According to r²SCAN+rVV10, the zincblende manganese selenide (110) surface has a specific surface energy of 0.64 J/m2. According to HSE06, on the structure from r²SCAN+U, of the electrons alone, at long wavelengths, ferrous sulfate in Pnma has a n_max − n_min of 0.011 and an index of refraction (n) of 1.674.